First-principles data

Within DFT (PBEsol), ZnGa2STe2Se [P1] is found to have a calculated smallest direct gap of 0.973 eV.
Within HLE17, lanthanum iron aluminum oxide (La₂FeAlO₆) [I4/m, tetragonal] (+3% equibiaxial strain in (001), other strain components zero) (remark: not the ground state) is found to have a net magnetic moment of 0.5 μB/atom.
Within MACE-MPA-0 (machine-learned potential), ScZrRu₂ intermetallic [P4/mmm, tetragonal] is found to have a formation energy of -0.6 eV/atom.
ordered Cd₀.₂₅Zn₀.₇₅O [R3̄m, rhombohedral] was studied in r2SCAN meta-GGA, where its formation energy equals -1.5 eV/atom.
Within DFT (PBEsol), AlAsS₄ [I4̄, tetragonal] is found to have a volume of 23 Å³/atom.
SrMg₂As₂O₈ [R3̄, rhombohedral] was studied in DFT (PBEsol), where its volume equals 12 Å³/atom.
Within PET-OMat-S (machine-learned potential), CrMn2Ni [P4/mmm] (-0.75% uniaxial strain along [100]) is found to have a volume of 12 Å³/atom.
ordered GaP₀.₇₅As₀.₂₅ [R3̄m, rhombohedral] (same cell size and shape as In₄P₃As) was studied in r2SCAN meta-GGA, where its lowest optical phonon at the zone centre (negative if imaginary) equals -120.6 cm⁻¹.